Simulation summary

HISS gives hexagonal SnAgNb4C2(11-20) surface (P-6m2) (7.9 Å film) a vacuum work function of 3.7 eV.
HISS gives a 2D sheet of SrHI a VBM depth below vacuum of 7.6 eV.